According to PET-MAD-S 1.6 (machine-learned potential), CuMgZn$_2$ in P6$_3$/mmc, no. 194 has an elastic stiffness constant C$_{44}$ of 35.69 GPa, a Poisson's ratio (Hill) of 0.321, a polycrystalline longitudinal sound velocity of 4.473 km s⁻¹, a polycrystalline transverse sound velocity of 2.298 km s⁻¹ and a Θ$_D$ (elastic) of 308.5 K.
At the PBEsol level, BaBi$_2$CaLi$_2$ in P-3m1, no. 164 shows an elastic stiffness constant C$_{44}$ of 27.77 GPa, a Poisson's ratio (Hill) of 0.182, a polycrystalline longitudinal sound velocity of 3.393 km s⁻¹, a polycrystalline transverse sound velocity of 2.115 km s⁻¹ and a Θ$_D$ (elastic) of 227.5 K.
According to PET-OMAD-S (machine-learned potential), Nb$_3$Ru in P4/mmm, no. 123 has an elastic stiffness constant C$_{44}$ of 49.28 GPa, a Poisson's ratio (Hill) of 0.360, a polycrystalline longitudinal sound velocity of 5.253 km s⁻¹, a polycrystalline transverse sound velocity of 2.453 km s⁻¹ and a Θ$_D$ (elastic) of 323.5 K.
At the MACE-MPA-0 (machine-learned potential) level, Cu3In2 in P-3m1 shows an elastic stiffness constant C$_{44}$ of 28.10 GPa, a Poisson's ratio (Hill) of 0.420, a polycrystalline longitudinal sound velocity of 3.498 km s⁻¹, a polycrystalline transverse sound velocity of 1.302 km s⁻¹ and a Θ$_D$ (elastic) of 170.0 K.
At the PET-OMat-S (machine-learned potential) level, CdCuSe$_7$Zn$_5$ in R3m, no. 160 shows an elastic stiffness constant C$_{44}$ of 19.90 GPa, a Poisson's ratio (Hill) of 0.317, a polycrystalline longitudinal sound velocity of 4.013 km s⁻¹, a polycrystalline transverse sound velocity of 2.077 km s⁻¹ and a Θ$_D$ (elastic) of 239.9 K.
According to PET-OMat-S (machine-learned potential), CuGeRh$_2$ in P4/mmm, no. 123 has an elastic stiffness constant C$_{44}$ of 84.57 GPa, a Poisson's ratio (Hill) of 0.355, a polycrystalline longitudinal sound velocity of 5.042 km s⁻¹, a polycrystalline transverse sound velocity of 2.392 km s⁻¹ and a Θ$_D$ (elastic) of 336.1 K.
According to SevenNet-0 (machine-learned potential), CaCu$_2$Ge$_2$Sc in P-3m1, no. 164 has an elastic stiffness constant C$_{44}$ of 23.67 GPa, a Poisson's ratio (Hill) of 0.329, a polycrystalline longitudinal sound velocity of 4.614 km s⁻¹, a polycrystalline transverse sound velocity of 2.332 km s⁻¹ and a Θ$_D$ (elastic) of 294.3 K.
According to N12, Al$_3$Bi$_2$GaP$_2$ in R3m, no. 160 has an elastic stiffness constant C$_{44}$ of 26.75 GPa, a Poisson's ratio (Hill) of 0.280, a polycrystalline longitudinal sound velocity of 4.290 km s⁻¹, a polycrystalline transverse sound velocity of 2.371 km s⁻¹ and a Θ$_D$ (elastic) of 267.9 K.
According to MACE-MPA-0 (machine-learned potential), AgGaGeO$_4$ in I-4, no. 82 has an elastic stiffness constant C$_{44}$ of 23.96 GPa, a Poisson's ratio (Hill) of 0.331, a polycrystalline longitudinal sound velocity of 4.188 km s⁻¹, a polycrystalline transverse sound velocity of 2.104 km s⁻¹ and a Θ$_D$ (elastic) of 281.5 K.
According to SevenNet-l3i5 (machine-learned potential), AlCuNiZr in P-6m2, no. 187 has an elastic stiffness constant C$_{44}$ of 45.59 GPa, a Poisson's ratio (Hill) of 0.347, a polycrystalline longitudinal sound velocity of 5.376 km s⁻¹, a polycrystalline transverse sound velocity of 2.600 km s⁻¹ and a Θ$_D$ (elastic) of 350.7 K.
According to PET-OMat-S (machine-learned potential), AlInZr$_6$ in P4/mmm, no. 123 has an elastic stiffness constant C$_{44}$ of 61.40 GPa, a Poisson's ratio (Hill) of 0.284, a polycrystalline longitudinal sound velocity of 4.855 km s⁻¹, a polycrystalline transverse sound velocity of 2.667 km s⁻¹ and a Θ$_D$ (elastic) of 317.4 K.
At the MACE-MPA-0 (machine-learned potential) level, C$_4$NbSiZr$_2$ in P3m1, no. 156 shows an elastic stiffness constant C$_{44}$ of 26.12 GPa, a Poisson's ratio (Hill) of 0.399, a polycrystalline longitudinal sound velocity of 6.275 km s⁻¹, a polycrystalline transverse sound velocity of 2.578 km s⁻¹ and a Θ$_D$ (elastic) of 355.8 K.
According to PET-OMat-S (machine-learned potential), IrTiV$_2$ in P4$_2$/mmc, no. 131 has an elastic stiffness constant C$_{44}$ of 75.65 GPa, a Poisson's ratio (Hill) of 0.330, a polycrystalline longitudinal sound velocity of 5.680 km s⁻¹, a polycrystalline transverse sound velocity of 2.863 km s⁻¹ and a Θ$_D$ (elastic) of 393.6 K.
According to PET-OMat-S (machine-learned potential), Al$_5$N$_2$P$_3$ in R3m, no. 160 has an elastic stiffness constant C$_{44}$ of 45.47 GPa, a Poisson's ratio (Hill) of 0.281, an empirical Vickers hardness estimate of 7.797 GPa, a polycrystalline longitudinal sound velocity of 8.082 km s⁻¹, a polycrystalline transverse sound velocity of 4.464 km s⁻¹ and a Θ$_D$ (elastic) of 582.9 K.
At the PET-MAD-S 1.6 (machine-learned potential) level, As$_2$In$_4$NP in P3m1, no. 156 shows an elastic stiffness constant C$_{44}$ of 24.64 GPa, a Poisson's ratio (Hill) of 0.320, an empirical Vickers hardness estimate of 4.270 GPa, a polycrystalline longitudinal sound velocity of 4.362 km s⁻¹, a polycrystalline transverse sound velocity of 2.245 km s⁻¹ and a Θ$_D$ (elastic) of 258.8 K.
According to LDA, Sn2GeSi in P-6m2 has an elastic stiffness constant C$_{44}$ of 33.17 GPa, a Poisson's ratio (Hill) of 0.230, an empirical Vickers hardness estimate of 6.055 GPa, a polycrystalline longitudinal sound velocity of 4.643 km s⁻¹, a polycrystalline transverse sound velocity of 2.751 km s⁻¹ and a Θ$_D$ (elastic) of 304.3 K.
At the PET-MAD-S 1.6 (machine-learned potential) level, CdMg$_2$O$_5$Zn$_2$ in R-3m, no. 166 shows an elastic stiffness constant C$_{44}$ of 69.80 GPa, a Poisson's ratio (Hill) of 0.291, a polycrystalline longitudinal sound velocity of 6.680 km s⁻¹, a polycrystalline transverse sound velocity of 3.628 km s⁻¹ and a Θ$_D$ (elastic) of 555.8 K.
According to PET-OMat-S (machine-learned potential), BaAl2As2 in R-3m has an elastic stiffness constant C$_{44}$ of 38.12 GPa, a Poisson's ratio (Hill) of 0.224, a polycrystalline longitudinal sound velocity of 4.854 km s⁻¹, a polycrystalline transverse sound velocity of 2.896 km s⁻¹ and a Θ$_D$ (elastic) of 318.1 K.
At the PET-OMat-S (machine-learned potential) level, C$_6$Si$_5$Ti in P3m1, no. 156 shows an elastic stiffness constant C$_{44}$ of 80.89 GPa, a Poisson's ratio (Hill) of 0.235, a polycrystalline longitudinal sound velocity of 10.49 km s⁻¹, a polycrystalline transverse sound velocity of 6.170 km s⁻¹ and a Θ$_D$ (elastic) of 916.7 K.
At the PET-OMat-S (machine-learned potential) level, Fe$_8$Ga in I4/mmm, no. 139 shows an elastic stiffness constant C$_{44}$ of 101.1 GPa, a Poisson's ratio (Hill) of 0.270, a polycrystalline longitudinal sound velocity of 5.245 km s⁻¹, a polycrystalline transverse sound velocity of 2.946 km s⁻¹ and a Θ$_D$ (elastic) of 429.8 K.
At the PBEsol level, Cu$_2$MgSc in Fm-3m, no. 225 shows an elastic stiffness constant C$_{44}$ of 56.63 GPa, a free-carrier plasma energy averaged over all directions of 5.593 eV, a mean ρ$_0$ × λ over crystal directions of 9.110 10⁻¹⁶ Ω m², a Poisson's ratio (Hill) of 0.300, a polycrystalline longitudinal sound velocity of 5.256 km s⁻¹ and a polycrystalline transverse sound velocity of 2.809 km s⁻¹.
According to LDA, CdIn2GeSb4 in I-42m has an elastic stiffness constant C$_{44}$ of 29.83 GPa, a maximum phonon frequency at Γ (simulation cell) of 212.1 cm-1, a Poisson's ratio (Hill) of 0.296, a polycrystalline longitudinal sound velocity of 3.662 km s⁻¹, a polycrystalline transverse sound velocity of 1.971 km s⁻¹ and a Θ$_D$ (elastic) of 206.5 K.
According to MACE-MPA-0 (machine-learned potential), C$_2$YZr in P4/mmm, no. 123 has an elastic stiffness constant C$_{44}$ of 109.5 GPa, a Poisson's ratio (Hill) of 0.234, a polycrystalline longitudinal sound velocity of 7.282 km s⁻¹, a polycrystalline transverse sound velocity of 4.290 km s⁻¹ and a Θ$_D$ (elastic) of 577.2 K.
According to BEEF-vdW, Y2ScInN4 in P4/mmm has an elastic stiffness constant C$_{44}$ of 119.4 GPa, a Poisson's ratio (Hill) of 0.214, a polycrystalline longitudinal sound velocity of 7.160 km s⁻¹, a polycrystalline transverse sound velocity of 4.319 km s⁻¹ and a Θ$_D$ (elastic) of 593.5 K.
According to PET-OMat-S (machine-learned potential), Ge$_2$NiPd$_2$Ru in P-4m2, no. 115 has an elastic stiffness constant C$_{44}$ of 25.55 GPa, a Poisson's ratio (Hill) of 0.390, a polycrystalline longitudinal sound velocity of 4.597 km s⁻¹, a polycrystalline transverse sound velocity of 1.950 km s⁻¹ and a Θ$_D$ (elastic) of 267.9 K.
According to SevenNet-l3i5 (machine-learned potential), Ba$_3$La$_4$S$_9$ in R3, no. 146 has an elastic stiffness constant C$_{44}$ of 16.40 GPa, a Poisson's ratio (Hill) of 0.353, a polycrystalline longitudinal sound velocity of 4.064 km s⁻¹, a polycrystalline transverse sound velocity of 1.939 km s⁻¹ and a Θ$_D$ (elastic) of 203.4 K.
At the PET-MAD-S 1.6+D3(BJ) (machine-learned potential) level, Bi4P2S3 in P-3m1 shows an elastic stiffness constant C$_{44}$ of 27.07 GPa and a Poisson's ratio (Hill) of 0.264.
At the PET-OMAD-S (machine-learned potential) level, CdSeTeZn in R3m, no. 160 shows an elastic stiffness constant C$_{44}$ of 15.30 GPa, a Poisson's ratio (Hill) of 0.335, a polycrystalline longitudinal sound velocity of 3.606 km s⁻¹, a polycrystalline transverse sound velocity of 1.795 km s⁻¹ and a Θ$_D$ (elastic) of 197.4 K.
At the SevenNet-l3i5 (machine-learned potential) level, AgPbTeF in P4/nmm shows an elastic stiffness constant C$_{44}$ of 0.61 GPa, a Poisson's ratio (Hill) of 0.446, a polycrystalline longitudinal sound velocity of 2.449 km s⁻¹, a polycrystalline transverse sound velocity of 0.768 km s⁻¹ and a Θ$_D$ (elastic) of 90.79 K.
According to PET-OMat-S (machine-learned potential), AlGa$_2$InSb$_4$ in I-4, no. 82 has an elastic stiffness constant C$_{44}$ of 32.20 GPa, a Poisson's ratio (Hill) of 0.261, an empirical Vickers hardness estimate of 3.805 GPa, a polycrystalline longitudinal sound velocity of 3.929 km s⁻¹, a polycrystalline transverse sound velocity of 2.234 km s⁻¹ and a Θ$_D$ (elastic) of 233.9 K.
According to PET-OMAD-S (machine-learned potential), MgSe$_2$Te$_4$Zn$_5$ in P3m1, no. 156 has an elastic stiffness constant C$_{44}$ of 16.56 GPa, a Poisson's ratio (Hill) of 0.315, a polycrystalline longitudinal sound velocity of 3.823 km s⁻¹, a polycrystalline transverse sound velocity of 1.986 km s⁻¹ and a Θ$_D$ (elastic) of 221.0 K.
According to PET-OMat-S (machine-learned potential), NiAlPSe in R3m has an elastic stiffness constant C$_{44}$ of 13.73 GPa, a Poisson's ratio (Hill) of 0.378, a polycrystalline longitudinal sound velocity of 5.152 km s⁻¹, a polycrystalline transverse sound velocity of 2.280 km s⁻¹ and a Θ$_D$ (elastic) of 283.0 K.